[DFT (PBEsol)] Mg2PdO4 (Cmmm): calculated widest gap near the Fermi level = 1.605 eV, calculated gap between filled and empty levels = 1.605 eV
[DD-r²SCANH] hexagonal FrLuO2 (P63/mmc, no. 194), neutral francium vacancy, 32-atom simulation cell (remark: doubtful: the cell's symmetry or starting geometry may have kept it from a lower structure): calculated widest gap near the Fermi level = 4.287 eV, calculated gap between filled and empty levels = 0.000 eV, net spin moment of the cell = 0.500 μB, largest spin moment on one atom = 0.040 μB